SiO2(101) surface in the α-cristobalite phase with a silanol number of 4.9 OH/nm² (single silanols), etch step (*O)2SnF2 + H2O(g) → (*O)SnF2(OH) + *OH (H2O breaking the Sn-O back bond; once the site has reacted with 1 HF; Sn in place of the reacting Si atom; the site also has a dative bond to *OH), periodic slab with a lateral area of 1.63 nm²
functional: rev-vdW-DF2//r2SCAN+rVV10
remark: r2SCAN+rVV10 missed its lab check on barriers; the saddle covers only part of the step
ΔE‡ relative to the adsorbed reactants: 1.47 eV
transition-state energy relative to the separated reactants: 0.49 eV
backward barrier: 0.75 eV

(2×1)-reconstructed Si(100) carrying one Cl on every dimer atom, etch step (*Ge)SiCl3 + Cl(g) → *Ge• + SiCl4(g) (Cl• breaking the last Si-Ge back bond, from the Si side; once the site has reacted with 2 Cl2; Ge in place of three of the site's Si neighbours), lateral cell area of 1.18 nm²
functional: r2SCAN+rVV10
remark: this method missed its lab check on barriers; a lower path may exist; includes the strain of a crowded layer; semilocal DFT tends to lower or remove radicals' barriers
intrinsic barrier from the adsorbed state: 0.46 eV